Simulation summary

Calculations on the Wulff shape of α (corundum, R-3c) Ga2O3 (bare, built from the faces (0001), (01-12), (10-10), (11-20)) with r²SCAN+rVV10 (remark: not checked against measurements) yield an area share of the (112̄0) faces of 25 %, an area share of the (0001) faces of 26 %, an area share of the (011̄2) faces of 39 % and an area share of the (101̄0) faces of 11 %.